When one H2 molecule in phosphosilicate glass with one P to eight Si (modelled as Si32P4O74) (at one cell's lowest site, centred 3.06 Å from the nearest atom of the undisturbed glass, closest contact H to O 2.70 Å) is calculated with r²SCAN on r²SCAN+rVV10 geometries (remark: not checked against measurements; the glass is a bond-switching model), the E_sol (vs. free gas, < 0 if bound) is -0.04 eV.
When a Li_Ti center in orthorhombic titanium silicide TiSi2 [Fddd, #70] is calculated with PBEsol on r²SCAN geometries (remark: not checked against measurements), the dissolution energy of Li with elemental bulk Li and Ti as reference states is 2.77 eV.
When one NO molecule in vitreous SiO2 (lowest-energy solute site in one amorphous cell, centred 3.02 Å from the nearest atom of the solute-free host, minimum solute–host separation r(N–O) = 2.86 Å) is calculated with PBE0-D3(BJ) on r²SCAN+rVV10 geometries (remark: not checked against measurements; a learned potential made the glass; the search can miss sites where the gas takes an electron or reacts), the E_sol (vs. free gas, < 0 if bound) is -0.26 eV.
We ran DFT (r2SCAN) on a Ta_i center in tetragonal tungsten silicide WSi2 [I4/mmm, #139] (remark: not checked against measurements; may not be converged with the cell's size; it pushes an atom of W off its site) and found that its impurity formation energy of Ta with μ_Ta = E_bulk(Ta) is 8.11 eV.
We ran HSE06 on r²SCAN geometries on an isolated Mg atom dissolved in bond-switching-generated amorphous SiO2 of standard density (total cell charge 0, mean over cells of the lowest-energy site) (remark: not checked against measurements; the glass is a bond-switching model) and found that its solution energy relative to a free Mg atom is -0.80 eV.
We ran PBE0-D3(BJ) on r²SCAN+rVV10 geometries on one He atom in amorphous SiO2 with one OH group to six Si (modelled as Si36O75H6) (at one cell's lowest site, centred 2.94 Å from the nearest atom of the undisturbed glass, closest contact He to O 2.96 Å) (remark: not checked against measurements; the glass is a bond-switching model) and found that its E_sol (vs. free gas, < 0 if bound) is -0.05 eV.
When one Cl atom captured by the Ni monovacancy in cubic Ni-Al compound NiAl [Pm-3m, #221] (Cl coordinated by 8 Al and 6 Ni, vacancy formation energy included, Cl referenced to Cl2 gas and removed Ni to elemental Ni) is calculated with PBEsol on rescaled r²SCAN geometries (remark: not checked against measurements), the E_sol (no ZPE) is 3.22 eV and the zero-point-corrected dissolution energy (zero-point term from r²SCAN) is 3.22 eV.
When one HCl molecule in vitreous Si4O5N2 (lowest-energy solute site in one amorphous cell, centred 2.81 Å from the nearest atom of the solute-free host, minimum solute–host separation r(H–O) = 1.69 Å) is calculated with r²SCAN+rVV10 (remark: not checked against measurements; a learned potential made the glass; for the intact gas, which may also react with the glass), the E_sol (vs. free gas, < 0 if bound) is -0.22 eV and the change in zero-point energy on dissolution is 0.06 eV.
When a Fe_i center in cubic titanium nitride TiN [Fm-3m, #225] is calculated with PBEsol on r²SCAN geometries (remark: not checked against measurements), the impurity formation energy of Fe with μ_Fe = E_bulk(Fe) is 6.37 eV.
When an Al_i center in tetragonal tungsten nitride W2N [I4_1/amd, #141] is calculated with PBEsol on r²SCAN geometries (remark: not checked against measurements; the host's order may not be its lowest; a lower, wholly distorted structure isn't counted; it pushes an atom of N off its site), the impurity formation energy of Al with μ_Al = E_bulk(Al) is 6.39 eV.
We ran r²SCAN on r²SCAN+rVV10 geometries on one CO molecule in hydrogenated a-SiCN containing 39 atom % H (Si36N22C28H54 supercell) (lowest-energy solute site in one amorphous cell, centred 2.22 Å from the nearest atom of the solute-free host, minimum solute–host separation r(O–H) = 2.52 Å) (remark: not checked against measurements; the glass is a bond-switching model; for the intact gas, which may also react with the glass) and found that its E_sol (vs. free gas, < 0 if bound) is 0.02 eV.
When a Cu_Ti center in hexagonal titanium boride TiB2 [P6/mmm, #191] is calculated with RPBE on r²SCAN geometries (remark: not checked against measurements; may not be converged with the cell's size), the dissolution energy of Cu with elemental bulk Cu and Ti as reference states is 4.86 eV.